DFT results

Ag$_5$BiMg$_4$ in P4/mmm by PET-OMat-S (machine-learned potential) -> heat of formation -0.2 eV/atom
In$_4$LaPd$_2$Y in Amm2 by WC (remark: doubtful: it includes the strain energy of another functional's geometry) -> heat of formation -0.7 eV/atom
Ti6Mo2Al3Co in Cmmm by optPBE-vdW (remark: doubtful: it includes the strain energy of another functional's geometry) -> heat of formation -0.4 eV/atom
Ge$_2$NbSi$_4$W$_2$ in I4mm by PBEsol -> heat of formation -0.4 eV/atom
HfTaVC2 in R3m by MACE-MPA-0 (machine-learned potential) -> heat of formation -0.5 eV/atom
Sr2TeH2 in I4/mmm by mBEEF (remark: doubtful: it includes the strain energy of another functional's geometry) -> heat of formation -1.1 eV/atom
La2ScTiO6 in P21/c by MACE-MPA-0 (machine-learned potential) -> heat of formation -3.5 eV/atom
Al$_2$HfPd$_4$Ti in P-6m2 by HSE06 (remark: doubtful: it includes the strain energy of another functional's geometry) -> heat of formation -0.9 eV/atom
Hf$_6$P$_3$S$_2$Se$_4$ in C2/m by r2SCAN+D3(BJ) -> heat of formation -1.6 eV/atom
BiLu$_2$O$_2$ in I4/mmm by r2SCAN -> heat of formation -2.9 eV/atom
Ga$_6$Hf$_3$Ir$_2$Zr in R3m by r2SCAN -> heat of formation -0.6 eV/atom
Ga$_2$In$_3$P$_4$Sb in R3m by r2SCAN -> heat of formation -0.3 eV/atom